With RPBE at r2SCAN's lattice, we obtain for a Zr–H defect pair (Zr_{Al}–H_{i}) in alpha-Al2O3 (R-3c, rhombohedral) (C3-symmetric defect with net charge -2) a bond length H-Al (at the defect) of 1.632 Å.

With HSE06 at r2SCAN's lattice, we obtain for a vacancy–H defect pair (Va_{As}–H_{i}) in zinc-blende AlAs (charge state -2, Cs symmetry) a bond length H-Al (the shortest at the defect, 64-site cell, one k-point) of 1.629 Å.